## NO adsorbate on Ru(0001) with a preadsorbed chd density of 1.9 nm⁻², 1.59 nm² cell, chd: 1,3-cyclohexadiene
RPBE//rev-vdW-DF2 results
remark: the same calculation in rev-vdW-DF2 missed its lab check on clean surfaces; the clean surface's cell may differ in width
change in adsorption energy from the clean surface (positive if weaker): 0.01 eV